Computed values

According to r2SCAN on HSE06 geometries, the Si_Hf-F_O associate in zircon-type HfSiO₄ (charge +2, spin 1/2, about C1 symmetry, nucleus: O with 1 Si at 1.57 Å and 1 Hf at 2.06 Å, 2.55 Å from the atom with the most spin) has a quadrupole coupling eQVzz/h of ¹⁷O of -2.61 MHz and a net spin on the atom (in its Voronoi cell) of 0.127 electrons.
According to HSE06 on r2SCAN geometries, an O atom (bonded to 2 In, 1 Ga and 2 Zn; 2.91 Å from the defect) at an O vacancy (charge 0; the missing O was bonded to 2 In and 2 Zn; nearest metals Zn at 1.4 Å, Zn at 1.5 Å, In at 2.4 Å, In at 2.6 Å and Zn at 3.6 Å) in amorphous In-Ga-Zn oxide (In:Ga:Zn = 3:1:1) (remark: such values missed their lab check; a learned potential made the glass) has a quadrupole coupling C_Q of ¹⁷O of 2.79 MHz.
According to DD-r2SCAN, Y on Ge's site in rutile GeO2 (P42/mnm) (net spin 2 μB at charge +1 and 1 μB at charge 0) has a mass-weighted displacement ΔQ between the charge states (+1/0) of 2.65 amu^½ Å and a largest displacement of an atom between the charge states (+1/0) of 0.17 Å.
According to HSE, Ca on Al's site next to F on O's site in alpha-Al2O3 (R-3c) (charge -1, spin 1/2, about C1 symmetry, nucleus: O with 4 Al at 1.86 to 1.98 Å, 1.91 Å from the atom with the most spin) (remark: this charge is never the stable one) has an isotropic ¹⁷O hyperfine coupling a of -56.0 MHz, an axial ¹⁷O hyperfine coupling b (A∥ = a + 2b) of -3.37 MHz, a quadrupole coupling eQVzz/h of ¹⁷O of 2.33 MHz, a field-gradient asymmetry η of 0.41, a net spin on the atom (in its Voronoi cell) of 0.029 electrons and a net s spin on the atom (in its PAW sphere) of 0.006 electrons.
At the r2SCAN ΔSCF level, Os_C in cubic C (Fd3̄m) (charge 0, atom: C with 3 C at 1.51 Å and 1 Os at 1.83 Å, 1.8 Å from the defect) (remark: such values missed their lab check; one k-point can split like atoms by about 0.3 eV) shows a core-level C 1s binding-energy shift (relative to the perfect crystal) of -1.15 eV, an initial-state part of the C 1s shift (relative to the perfect crystal) of -0.95 eV and a final-state (screening) part of the C 1s shift (relative to the perfect crystal) of -0.20 eV.
At the LAK on r2SCAN geometries level, an O atom (bonded to 2 Ga and 1 Zn; 3.17 Å from the defect) at interstitial H (charge -1; as H on metal; nearest metals Zn at 1.6 Å, Ga at 2.1 Å, Ga at 2.4 Å, Zn at 3.0 Å and Zn at 3.1 Å) in a-Ga-Zn-O (cation ratio Ga:Zn = 1:1) (remark: such values missed their lab check; a learned potential made the glass; usually not the lowest form at this charge) shows a quadrupole coupling C_Q of ¹⁷O of 5.20 MHz.
According to RPBE//rev-vdW-DF2, the elementary step SiBr₃I* + * → SiBr₃* + I* on Mo₅Si₃(110) with Si termination (remark: not checked against measurements) has a reaction energy (each species adsorbed separately) of -1.07 eV.
At the HSE06 on r2SCAN geometries level, an In atom (bonded to 6 O; to 5 O without the defect; 3.76 Å from the defect) at an O vacancy (charge +2; the missing O was bonded to 2 In and 2 Zn; nearest metals Zn at 2.2 Å, In at 2.3 Å, In at 2.5 Å, Zn at 2.5 Å and In at 3.4 Å) in non-crystalline In–Ga–Zn oxide with [In]:[Ga]:[Zn] = 10:1:1 (remark: such values missed their lab check, which had only other elements; a learned potential made the glass) shows a quadrupole coupling C_Q of ¹¹⁵In of -282 MHz.
According to LAK on r2SCAN geometries, cubic SrTiO3 (Pm-3m) with Ta on 12.5% of the Ti sites (2.1×10²¹ cm⁻³) (periodic array of neutral dopants, at the undoped r2SCAN lattice, no spin-orbit coupling) (remark: not checked against measurements; forms that distort the whole host were lower) has a Fermi level above the conduction band edge of 0.233 eV.
At the TASK on r2SCAN geometries level, InGaZnO4 (R3m) with Nb on 6.25% of the In sites (7.7×10²⁰ cm⁻³) (crystal with Ga and Zn in separate layers, periodic array of neutral dopants, at the undoped r2SCAN lattice, site symmetry 3m, no spin-orbit coupling) (remark: not checked against measurements; another form is close in energy, and other methods may prefer it; dopant states pin the Fermi level, so the carrier count is an estimate) shows a share of the conduction band edge on Nb of 17 % and a spin splitting of the conduction band edge (minority minus majority) of -0.075 eV.
At the r²SCAN level, Mn_Al in rhombohedral perovskite AlLaO₃ (most favourable atomic arrangement for each defect charge) (remark: rough, as the host's stress is far from linear; not checked against measurements) shows a pressure coefficient of the transition level's height above the valence band (0/-1) of 43 meV/GPa and a pressure coefficient of the transition level's depth below the conduction band (0/-1) of -49 meV/GPa.
At the r²SCAN level, an In atom (bonded to 5 O; 3.65 Å from the defect) at an O vacancy holding two H (charge 0; as two H on metals; the missing O was bonded to 1 In and 2 Ga; nearest metals Ga at 2.0 Å, Ga at 2.2 Å, In at 2.3 Å, Ga at 2.8 Å and Ga at 3.5 Å) in a-In-Ga-O (cation ratio In:Ga = 1:2) (remark: such values missed their lab check, which had only other elements; a learned potential made the glass) shows a quadrupole coupling C_Q of ¹¹⁵In of 323 MHz and a field-gradient asymmetry η of 0.79.
At the r2SCAN on HSE06 geometries level, the S_N-S_N associate in wurtzite AlN (charge -1, spin 1/2, about Cs symmetry, nucleus: N with 4 Al at 1.85 to 1.91 Å, 3.25 Å from the atom with the most spin) (remark: in a test radical the isotropic part was over 25% off the all-electron value) shows an isotropic ¹⁴N hyperfine coupling a of 34.0 MHz and an axial ¹⁴N hyperfine coupling b (A∥ = a + 2b) of 2.31 MHz.
At the PBEsol on HSE06 geometries level, S on Si's site in diamond cubic Si (Fd-3m) (charge +1, spin 1/2, about Td symmetry, nucleus: Si with 4 Si at 2.34 to 2.37 Å, 2.34 Å from the atom with the most spin, mean of 12 alike) shows a net spin on the atom (in its Voronoi cell) of 0.009 electrons.
At the r²SCAN level, an O atom (bonded to 1 In and 3 Zn at 1.90 to 2.06 Å) in non-crystalline In–Ga–Zn oxide with [In]:[Ga]:[Zn] = 1:1:4 (melt-quench model no. 6, without defects) (remark: such values missed their lab check; a learned potential made the glass) shows a quadrupole coupling C_Q of ¹⁷O of 1.83 MHz and a field-gradient asymmetry η of 0.46.
According to HSE06 + one-dimensional multiphonon theory, S_O in ordered Hf₀.₅Zr₀.₅O₂ (Pc) (O site, CN = 2 Hf + 2 Zr, ⟨d⟩ = 2.19 Å, M = 0 μB (q = +4) and 1 μB (q = +3), metastable geometry for q = +3) (remark: it has rearranged away from the named sites; one charge is never the lowest (negative U); the carrier changes its orbital on the way; one vibration describes it poorly; from an extrapolated curve; near or past the s-wave limit, so it only shows fast capture; such values missed their lab check badly, and real capture can be far faster) has a direct multiphonon capture cross-section at 300 K (electron capture at charge +4) of 6.2e-12 cm², a direct multiphonon capture cross-section at 150 K (electron capture at charge +4) of 1.4e-11 cm², a direct multiphonon capture cross-section at 450 K (electron capture at charge +4) of 3.6e-12 cm², a direct multiphonon capture coefficient at 300 K (electron capture at charge +4) of 5.3e-05 cm³/s and an activation energy of the capture cross-section near 300 K (electron capture at charge +4) of -0.03 eV.
According to RPBE, S migration along the N-terminated Rh(111)/TiN(111) coincidence interface (16:13 surface unit cells, twist angle 13.9°, in-plane strain in TiN of -0.4% and -0.4%) (remark: the same calculation in r2SCAN missed its lab check; an idealized interface) has a migration barrier of the pair of substitutional S and a vacancy on Rh sites (along [-101]) of 1.36 eV and a migration barrier of the pair of substitutional S and a vacancy on Rh sites (along [1-21]) of 1.36 eV.
At the rev-vdW-DF2//r2SCAN+rVV10 level, the reaction Hf* + 4 F* + 4 HCOOH(g) → Hf(HCOO)4(g) + 4 HF(g) at the added Hf atom (originally bonded to 6 F) on HfF4(100) with one added HfF4 unit (1.52 nm² cell) (remark: r2SCAN+rVV10 missed its lab check on which materials etch) shows an overall reaction energy per atom removed of 2.30 eV.
At the harmonic transition-state theory on rev-vdW-DF2 level, oxygen loss from adsorbed N₂O (N₂O* → N₂* + O*) on the Ir(111) slab carrying 1.9 preadsorbed C5H4Me groups per nm² (periodic surface cell of 1.61 square nanometres) (remark: this method missed its lab check on clean surfaces' barriers) shows a log10 of the forward rate constant in s⁻¹ (200 °C) of 12.9, a log10 of the forward rate constant in s⁻¹ (300 °C) of 12.9, a log10 of the forward rate constant in s⁻¹ (400 °C) of 12.9, a log10 of the backward rate constant in s⁻¹ (300 °C, per site at unit coverages) of -5.1 and a log10 of the reaction probability per collision from the gas (300 °C, if the layer doesn't block it) of 0.0.
At the G0W0@ωB97X-D3(BJ)//ωB97X-D3(BJ) level, gaseous PMe3 (name: trimethylphosphine) shows a binding energy of occupied level 7 (counted from the highest, with levels of like energy grouped) of 17.6 eV.
According to DD-RSH-CAM, C_Se in tetragonal ordered Mg₀.₅Zn₀.₅Se (P4̄m2) (ordered phase of the alloy) (remark: this charge state isn't settled) has a distance from the C atom to its nearest neighbour, Zn (charge -2) of 1.95 Å and a displacement of the C atom from the lattice site (charge -2) of 0.10 Å.
According to HSE06 at r2SCAN's lattice, the F_O-Al_Y associate in cubic Y₂O₃ (q = +1, point group C1) has a mean distance from Al to 4 O neighbours (for the defect's Al) of 1.865 Å and a mean distance from F to 3 Y neighbours (for the defect's F) of 2.286 Å.
At the HSE level, the Nᵢ-S_C associate in 4H-SiC (at the h site of C, total magnetic moment 0 μ_B for q = +1 and 1 μ_B for q = 0, metastable configuration for q = 0) (remark: one charge is never the lowest (negative U); such values missed their lab check) shows a relaxation energy (charge +1, from the geometry of charge 0) of 0.60 eV, a Huang Rhys factor (charge +1, from the geometry of charge 0) of 10, an effective phonon energy (charge +1, along the +1/0 configuration coordinate) of 54 meV, an effective phonon energy (charge 0, along the +1/0 configuration coordinate) of 42 meV and an emission width at 0 K (hole capture at charge 0) of 0.50 eV.
At the r²SCAN level, polar orthorhombic (Pca21) ZrO2 with Mg on 6.25% of the cation sites and W on 6.25% of the cation sites (stress-free, one quasi-random Zr28Mg2W2O64 cell, uniform polarization reversal with the polar and spacer layers swapping roles) (remark: the same calculation in r2SCAN+rVV10 missed its lab check; another path to the same state is lower; real films switch at far lower fields) shows an intrinsic coercive field from the path's steepest slope (forward) of 7.7 MV/cm and an intrinsic coercive field from the path's steepest slope (backward) of 7.1 MV/cm.